Computed values

Rb2CuVS4 [Fddd], (010) surface, 13.2 Å film / r2SCAN / IP 4.4 eV